PBEsol predicts that the lanthanum indium iron oxide La2InFeO6 (R-3, rhombohedral) has a crystal density of 6.975 g/cm^3, a mean NN distance of 2.091 Å, an a-axis length of 5.752 Å, a length of lattice vector c of 13.57 Å and an avg. NN distance at the In site (6 neighbors) of 2.148 Å.